Simulation summary

Compound  Case  Theory  Remark  Log10 of the net rate per site in s⁻¹, ignoring competing reactions (150 °C)  Log10 of the net rate per site in s⁻¹, ignoring competing reactions (250 °C)  Log10 of the net rate per site in s⁻¹, ignoring competing reactions (350 °C)
a-SiO₂ with an OH site density of 4.1 sites/nm²  reaction Ru(chd)(CO)3 → Ru(chd)(CO)2* + CO (Ru(chd)(CO)3 = tricarbonyl(1,3-cyclohexadiene)ruthenium) at a full inhibitor layer of butylphosphonic acid (bound by BuPO3H2 + OH* → PC4H10O3* + H2O; 3.4 per nm²), 1.45 nm² cell, gas at 10 Pa  transition-state theory on HSE06-D3(BJ)//r2SCAN+rVV10  not checked against measurements; from a constrained structure, not a true saddle; one patch of a glass that a learned potential made; the final products' energy is unknown; the slab has a lower form; with estimated vibrations  -45.3  -36.7  -30.8